First-principles data

With HSE06 hybrid DFT, we obtain for a (010)-oriented surface of SrAu2SnS4 [I222, orthorhombic] (AuS2 termination above SrSn, from the bulk band edges) an electron affinity of 3.96 eV. Calculations on aluminum on the zinc site in ZnAl2GeN4 [I-42m, tetragonal] (in equilibrium with the host's decomposition products) with r²SCAN with HSE06 band edges yield a formation energy with Fermi level at valence band top (charge +1) of -2.06 eV and a formation energy with Fermi level at valence band top (charge 0) of 2.12 eV. With r²SCAN+rVV10 with HSE06 band edges, we obtain for a selenium substitutional on phosphorus in ordered Sr0.5Ca0.5P [P-62m, hexagonal] (4h (1/3, 2/3, z) site with z = 0.31, growth conditions minimizing the defect formation energy) a formation energy with Fermi level at valence band top (charge +1) of 1.45 eV, a formation energy with Fermi level at valence band top (charge 0) of 1.55 eV and a formation energy with Fermi level at valence band top (charge -1) of 2.01 eV. Calculations on a (010)-oriented surface of Ca3Bi2O [Cmcm, orthorhombic] (Ca termination above Bi) with r²SCAN+rVV10 yield a surface energy of 0.80 J/m². Calculations on a (100)-oriented surface of ScPdPtGa [F-43m, cubic] (ScGa termination above PdPt) with r2SCAN meta-GGA yield a work function of 3.41 eV. Calculations on a missing silicon atom in Be2SnSiAs4 [I-4, tetragonal] with r²SCAN with HSE06 band edges (remark: further charges may be stable) yield a unpaired electrons (charge +1) of 1 and a unpaired electrons (charge 0) of 0.00. Calculations on a random alloy of CuAl0.25Ga0.75Se2 [I-42d] with HSE06 hybrid DFT yield a calculated band gap with spin-orbit coupling of 1.51 eV and a calculated gap bowing of 0.22 eV. With HSE06 hybrid DFT, we obtain for a (011)-oriented surface of Ho2Zn(SO4)2(TeO3)2 [P-1, triclinic] (O termination above a half layer of S2O2, O, O and Ho, from the bulk band edges) (remark: 4f levels left out) an ionization potential of 10.53 eV.